First-principles data

Calculations on CaLu3Pd4 [Im-3m] (wavelength: 633, thickness: 10) with DFT (PBEsol) yield a CIELAB chroma C*$_{ab}$ of 21, a solar absorptivity of a planar surface of 35 %, a visible light transmission (VLT) at 10 nm film thickness of 54 %, a hyperbolic window width ΔE of 0.00 eV, a variation of reflectance R with polarisation at 633 nm of 0 points and a ⟨σ$_{abs}$⟩/V over the 400–700 nm band for a small sphere in H₂O of 35.5 μm² per μm³. With r²SCAN+rVV10, we obtain for BaNa$_2$Cs$_2$Sb$_2$ [R$\bar{3}$m] a formation energy from the elements of -0.76 eV atom⁻¹. Calculations on AcOBr [P4/nmm] with DFT (PBEsol) yield a calculated E$_g$ (direct) of 3.95 eV. Calculations on CoFeSi$_4$ [P4/mmm] with r2SCAN meta-GGA yield a theoretical density of 4.97 g/cm^3, an energy relative to the most stable decomposition products of 107 meV atom⁻¹, a cohesive energy (E$_{coh}$) of 4.91 eV atom⁻¹ and a DOS at E$_F$ of 0.57 per eV per atom. Calculations on LiZnP [P63mc] with r²SCAN, of the electrons alone, at long wavelengths yield a birefringence δ of 0.103 and a refractive index of 3.139. Calculations on Rb2SeI2Br4 [I4/m] with HSE06 hybrid DFT yield a calculated E$_g$ (direct) of 2.23 eV and a calculated band gap in the presence of spin-orbit coupling of 1.77 eV. Calculations on Cs6TlPb8 [R-3] (element: Pb) with r²SCAN, initial state alone yield a site-averaged Pb 4f7/2 BE (initial-state approximation) of 136.70 eV and a maximum Pb 4f7/2 BE difference between sites (initial-state estimate) of 0.05 eV. With PBEsol, quasi-harmonic to first order, we obtain for InLaLi$_2$ [Fm$\bar{3}$m] a direction-averaged linear CTE at 300 K from PBEsol of 20.3 ppm/K, an average Grüneisen parameter at 300 K (PBEsol) of 1.43 and a PBEsol temperature derivative of pressure at constant volume at 300 K of 2.49 MPa/K. Calculations on MoO$_3$·H$_2$O [Cc] with r2SCAN meta-GGA yield an electronic contribution to the dielectric constant of 4.10. With r²SCAN, of the electrons alone, at long wavelengths, we obtain for orthorhombic CaHfO3 [Pnma] a refractive index of 2.021 and a birefringence δ of 0.017. With r²SCAN+rVV10, averaged at 300 K, we obtain for CrBaTe$_2$ [Cmcm] a mean hole effective mass m$_h$* of 0.62 m₀. Calculations on LaSn [P4/mmm] with DFT (PBE) yield a net magnetic moment μ of 0.17 Bohr magnetons per atom. Calculations on CdNi$_3$N [Pm$\bar{3}$m] with isotropic Eliashberg theory in PBEsol yield a superconducting transition temperature from isotropic Eliashberg theory of 6.8 K. With HSE06 hybrid DFT, we obtain for HgSb$_2$O$_6$ [P$\bar{3}$1m] a formation energy from the elements of -1.14 eV atom⁻¹. Calculations on GaOCl [Pca2$_1$] with a calculation of effective masses (r²SCAN on HSE06+D3's structure, without spin-orbit coupling) yield an effective hole mass m$_h$* along the direction of smallest mass of 2.01 m₀, a hole effective mass in the heaviest direction of 11.1 m₀, a VB1–VB2 splitting at the VBM of 0.14 eV, a smallest splitting between the lowest and next conduction bands near the conduction band minimum of 2.99 eV and a minimum energy spacing between the highest and second-highest valence bands near the band edge of 0.02 eV. With DD-r²SCANH with spin-orbit coupling, we obtain for alpha-TiNBr [Pmmn] a calculated band gap E$_g$ of 1.66 eV.